Calculated properties

compound, case, method, remark, reaction energy (from the separated reactants to the adsorbed products) [eV]
"F/NH-terminated amorphous Si3N4 (4.3 F nm⁻², 4.3 NH nm⁻²)", "reaction HfCl4 → HfCl3* + Cl* (opening one of the surface's Si-N bonds), 1.16 nm² cell", HSE06-D3(BJ)//r²SCAN+rVV10, not checked against measurements; its edge-sharing tetrahedra may be unusually reactive; one patch of a glass that a learned potential made; the slab has a lower form, -0.63